DFT-r2SCAN predicts that Y$_2$SiTe (I4$_1$/amd) has a volume of 27.5 Å³/atom.
MS1 gives CaIr$_2$SiGe (I4mm) a formation energy of -0.75 eV/atom.
r²SCAN+D3(BJ) gives ScBiSbInO6 (R3) (at 2 GPa) a volume of 14.0 Å³/atom.
r²SCAN-L predicts that V5Pt3 (P-4m2) has a density of states within about 0.2 eV of the Fermi level of 1.445 states/eV per atom.
DFT-HSE06 predicts that ZrPtZn$_2$ (F$\bar{4}$3m) (remark: doubtful: it includes the strain energy of another functional's geometry) has a formation energy of -0.70 eV/atom.
DFT-r2SCAN predicts that InGa$_3$P$_2$Sb$_2$ (C2) has a formation energy of -0.32 eV/atom.
WC predicts that InGaAl6N8 (P3m1) (remark: doubtful: it includes the strain energy of another functional's geometry) has a formation energy of -1.16 eV/atom.
DFT-r2SCAN gives β-cristobalite SiO$_2$ (I$\bar{4}$2d) (+1.5% shear, axes [110] and [001]) an energy relative to the unstrained cell of 0.484 meV/atom and a shear stress of 0.354 GPa.
DFT (LDA) gives SnGe$_7$As$_8$Se$_8$ (P2) a volume of 24.3 Å³/atom.
DFT-HSE06 gives CsRb$_3$Cu$_2$O$_4$ (Amm2) a net magnetic moment of 0.20 μB/atom.
DFT-HSE06 predicts that KBiTi$_2$O$_6$ (P4mm) (remark: doubtful: it relaxed to a cell whose proportions differ from the given one's by over 8%) has a formation energy of -2.51 eV/atom.
DFT-HSE06 predicts that Ba$_2$OsBiO$_6$ (R$\bar{3}$) (-0.75% [1$\bar{1}$00] uniaxial strain) (remark: not the ground state; doubtful: the cells may differ in a second way, such as a distortion that only some of them made, so their differences needn't come from the stated change) has a volume of 15.3 Å³/atom.
DFT-PBEsol predicts that Zr$_2$N (Pnnm) has a formation energy of -1.38 eV/atom.
AM05 predicts that RuNi$_2$Al$_3$ (P4/mmm) has a formation energy of -0.68 eV/atom.
DFT-r2SCAN predicts that Ba$_2$BO$_3$Br (P$\bar{3}$m1) has a volume of 21.0 Å³/atom.
vdW-DF2 gives InGa$_3$P$_2$As$_2$ (P3m1) a volume of 25.7 Å³/atom.
PET-OMat-S (machine-learned potential) predicts that Hf$_4$InGeN$_2$ (P$\bar{6}$m2) has a bulk modulus of 152 GPa.
DFT (LDA) predicts that SnSiSe$_4$ (I$\bar{4}$) (remark: doubtful: it includes the strain energy of another functional's geometry) has a formation energy of -0.31 eV/atom.
As measured, unstrained ZnTe (F-43m) has a density of 5.7 g/cm³ (300 K). As measured, unstrained ZnTe (wurtzite, P63mc) has a = 4.31, c = 7.09 Å (298 K). DFT-r2SCAN predicts that wurtzite ZnTe (P6$_3$mc) (ε$_{biax}$ = -1.2% in the (10$\bar{1}$0) plane) has a lattice constant c of 7.015 Å, a density of 5.691 g/cm³, a mean distance to the nearest neighbour of 2.632 Å, a shortest distance from Zn to its first shell of neighbours of 2.632 Å, a longest distance from Zn to its first shell of neighbours of 2.643 Å and a strain normal to the (10-10) plane of 0.897 %.
DFT-r2SCAN gives In$_2$AlGaB$_2$As$_6$ (P1) a formation energy of -0.19 eV/atom.
r²SCAN+D3(BJ) predicts that In3C2 (R-3m) has a volume of 15.9 Å³/atom.
MACE-MPA-0 (machine-learned potential) predicts that CaPdGa$_6$ (P4/mmm) (remark: without LO-TO splitting) has a highest zone-center phonon frequency of 225 cm-1.
DFT-r2SCAN gives TaWCu$_2$ (Pm) a density of states within about 0.2 eV of the Fermi level of 0.486 states/eV per atom, a mean Fermi velocity of 4.438 10⁵ m/s, a shear modulus (Hill average) of 41.53 GPa, a Young's modulus (Hill average) of 116.9 GPa, a Drude plasma energy (mean over directions) of 5.086 eV and a resistivity times mean free path, ρλ (mean over directions) of 10.95 10⁻¹⁶ Ω m².
rMS-RPBEl predicts that NbNiSi (P4/nmm) has a formation energy of -0.70 eV/atom.